First-principles data

PBE0@PBE predicts that S_{N} (site 3 of 8) in monoclinic ordered Ge0.5Si2.5N4 (Pm, No. 6) (1 in 16) (remark: doubtful) has a computed widest gap near the Fermi level of 2.273 eV.